| Crystal | Space group | Case | Method | Remark | Result | experiment |
|---|---|---|---|---|---|---|
| intermetallic V3Zn | Pmm2, orthorhombic | - | PBE | doubtful | mean Fermi velocity 2.420 10⁵ m/s | - |
| intermetallic InPtAgGa | F-43m, cubic | - | revPBE+SOC | - | mean Fermi velocity 7.418 10⁵ m/s | - |
| CdAg | Pm-3m | - | PBE | doubtful | mean Fermi velocity 14.39 10⁵ m/s | - |
| ordered Hf0.5Ti0.5N | P-6m2, hexagonal | fixed HfZrN2 cell | TPSS | doubtful | mean Fermi velocity 3.593 10⁵ m/s | - |
| intermetallic CoNi2 | Fm-3m, cubic | - | optB88-vdW | - | mean Fermi velocity 1.347 10⁵ m/s; spin polarisation near the Fermi level -79.29 %; largest spin moment on one atom 1.706 μB | - |
| vanadium tantalum silicide (VTaSi2) | Cmmm, orthorhombic | fixed HfTaSi2 cell | LDA | - | mean Fermi velocity 4.543 10⁵ m/s | - |
| EuSrNF | R3m | - | PBEsol | - | mean Fermi velocity 1.118 10⁵ m/s; largest spin moment on one atom 6.536 μB | - |
| D03-ordered triiron aluminide | - | - | LDA | - | mean Fermi velocity 2.616 10⁵ m/s; largest spin moment on one atom 2.384 μB | ordered moment = 1.46 μB (for Fe, Fe II site, average) |